Simulation summary

With DFT-r2SCAN, we obtain for a neutral Ga-on-Li antisite (next to 7 Ga and 7 Li) in Li3Ga2 (R-3m) (35-atom cell) a DOS near E$_F$ (about ±0.4 eV) of 0.180 states/eV per atom.

With LAK, we obtain for PbCdNa$_2$ (F-43m, No. 216) a DOS near E$_F$ (about ±0.4 eV) of 0.141 states/eV per atom.